DFT results

RPA+rSE@PBEsol//r2SCAN+rVV10 run on CH4 adsorbed on α-cristobalite SiO2(101) with 4.9 × 10¹⁴ single silanols per cm², not dissociated, surface concentration 0.61E14 cm-2 (remark: the same calculation in CCSD(T)-corrected RPA+rSE missed its lab check) finished: E_slab+ads − E_slab − E_ads,free = -0.14 eV